Simulation summary

rhombohedral ZnAs2Cl2 in R-3m, no. 166 by r2SCAN+D4 -> ΔH_f -0.83 eV atom⁻¹
triclinic Ag2Ni3Te2O9 in P1, no. 1 by r2SCAN+U -> magnetization M 0.00 μB per atom